Computed values

compound, symmetry, system, functional, remark, result, expt.
Fe2TaGa, Fm-3m, -, r2SCAN, -, K_0 160 GPa, -
orthorhombic barium orthosilicate, "Pnma, No. 62", -, "r2SCAN (on a learned potential's structures, which DFT didn't relax again where its forces were small, with any size correction from that potential's own relaxations)", -, diffusion barrier of interstitial copper along the most favourable path 0.654 eV, -
V6CrSi, Pm-3, (100) surface, r2SCAN, -, specific surface energy 2.60 J/m², -
hexagonal Ba3SrSb2O9(0001), "P63/m, No. 176", -, r2SCAN, -, ionization potential (IP) 3.82 eV, -
CNSOF5, P-1, (011) surface, r2SCAN+rVV10, -, specific surface energy 0.10 J/m², -
monoclinic Pb2TeO5(100), "C2/c, No. 15", -, r2SCAN+rVV10, -, ionization potential (IP) 5.96 eV, -
Hg2CdTe3, Cc, interstitial S, r2SCAN+rVV10, -, interstitial sulfur binding energy -0.89 eV; relaxation volume of one S interstitial 16.3 Å³; Δμ_tot of the cell upon incorporation of a single S atom 0.00 Bohr magnetons, -
monoclinic Be15CoO16, "Cm, No. 8", -, r2SCAN, -, K_0 218 GPa, -
orthorhombic HgCd2Te2S, "Cmc21, No. 36", -, HSE06, -, computed minimum direct band gap 1.18 eV, -
CuHg2InS4, Pmn21, (210) surface, r2SCAN, -, specific surface energy 0.33 J/m², -
monoclinic AgAuS2, "C2/m, No. 12", -, vdW-DF3-opt2, -, mean atomic volume 20.2 Å^3/atom, -
orthorhombic YSBr, "Pmmn, No. 59", -, optB86b-vdW, -, total magnetic moment per atom 0.00 Bohr magnetons per atom, -
alpha-rhodium(III) oxide, -, without spin polarization, r2SCAN, -, mass per unit volume 7.97 g/cm3; cohesive energy per atom 4.77 eV/atom, "Rh2O3 (rhombohedral, R-3c): density 8.2 g/cm³"
rhombohedral ordered Ga0.5Al0.5O, "R-3m, No. 166", -, HSE06, without spin-orbit coupling, computed band gap 0.00 eV, -
monoclinic LaTaN3(001), "P21/c, No. 14", -, r2SCAN, may be polar, specific surface energy 1.40 J/m², -
Hf2BN, Cmcm, dilute O solute, r2SCAN, -, solution energy of O on the N site -4.54 eV; E_sol(O_N) at the solubility limit 1.08 eV; relaxation volume of O on the N site 0.6 Å³, -
cubic V6NiGe, "Pm-3, No. 200", -, r2SCAN, -, mean atomic volume 12.9 Å^3/atom, -
cubic LiGdCu4, "F-43m, No. 216", -, r2SCAN, -, largest local moment 7.14 Bohr magnetons; μ_0M 0.00 T; magnitude of the spin polarisation P at the Fermi energy 0.00 %; E(lowest non-FM order) − E(FM) -22 meV per magnetic atom, -
hexagonal AlHf4N3, "P63/mmc, No. 194", tin dissolved at low concentration, r2SCAN, -, solution energy of Sn on the Al site -0.37 eV; E_sol(Sn_Al) at the solubility limit 0.10 eV; relaxation volume of Sn on the Al site 3.2 Å³, -
rhombohedral Pr2Ni3Ga(0001), "R-3m, No. 166", slab: large, RPBE, -, E_ad of S using RPBE -3.02 eV, -
dmitryivanovite (monocalcium aluminate), -, start: r²SCAN, G0W0 from r2SCAN, -, minimum direct G0W0 band gap (r2SCAN starting point) 7.67 eV; difference between the direct and fundamental band gaps (G0W0 from r2SCAN) 0.05 eV, -
rhombohedral magnesium triflate(0001), "R-3, No. 148", -, r2SCAN+rVV10, -, semilocal electron affinity χ = E_vac − E_C 0.65 eV; ionisation potential from a semi-local functional 8.32 eV, -
monoclinic Li7Ti11O24, "C2/m, No. 12", "neutral O-site vacancy (VO), O-rich", r2SCAN, -, E_form 5.92 eV, -
triclinic MgTaO4, "P-1, No. 2", -, G0W0 from r2SCAN, -, computed E_g (G0W0) 5.60 eV, -